{"formula": "Pa3Ru7P4", "sg": "C2/m", "case": "(100) surface", "xc": "r²SCAN", "work function [eV]": 3.83}
{"formula": "Sr₆PbO₈", "sg": "Fm3̄m", "xc": "HSE", "magnetic moment [μB/atom]": 0.00}